Calculated properties

Compound & System & Functional & Remark & log10 of the relative uptake rate on Cu(111) versus SiO$_2$ at 150 °C \\
\hline
clean (111) surface of copper in comparison with amorphous SiO$_2$ bearing 4.1 OH per square nanometer & initial uptake of HfCl4 after the inhibitor CF3COOH (100 Pa; a full layer wherever it stays), precursor partial pressure 10 Pa & transition-state theory on optB88-vdW//r2SCAN+rVV10 (no better than guessing on published processes) & r2SCAN+rVV10 missed its lab check on sticking probabilities; first steps on ideal surfaces, not a film's selectivity; one patch of a glass that a learned potential made; the slab has a lower form; this approach missed its lab check on selectivity; uptake on Cu(111) is rough & -20.0 \\